Formula; System; Theory; Remark; Result
KNbO3 (perovskite); (110) film, biaxial in-plane strain of -2%, Amm2 symmetry; PBEsol; not checked against measurements; "wavenumber of the lowest-lying optic mode at the Brillouin-zone centre (20-atom cell, no LO–TO splitting) 80 1/cm; Gamma-point frequency of the top optical branch (20-atom cell, nonanalytic term omitted) 912 1/cm"
CH2CCHNCH2 on the θ-CuAl2(101) surface terminated by Al and Cu; -; r2SCAN+rVV10//rev-vdW-DF2; the same calculation in rev-vdW-DF2 missed its lab check; "adsorption energy (negative values indicate binding) -2.97 eV; ΔE_form with CH4, NH3 and H2 gases as the energy reference 5.44 eV"
the reaction MoO(acac)2* → Mo(acac)2* + O* on Mo(111); acac: acetylacetonate; rev-vdW-DF2; this method puts whole depositions too far uphill; ΔrE for separately adsorbed species -0.01 eV
aqueous cleavage of the Si-O bond of Si(CH=CH2)(CH3)2-OSiH3 (a cluster model of a silylated oxide or low-k film) by HF with H3O⁺; microsolvated by 3 additional H2O, c(preassociated etchant) = 1 mol/L, direct path without an adduct; ωB97M-V/C-PCM//B3LYP-D4; this method missed its lab check; "Gibbs free energy barrier at 25 °C (largest rise from the reactants or any preceding minimum) 83.0 kJ mol⁻¹; log10 k (Eyring, per bond, k in s⁻¹, 25 °C, 1 M preassociated etchant) -1.7"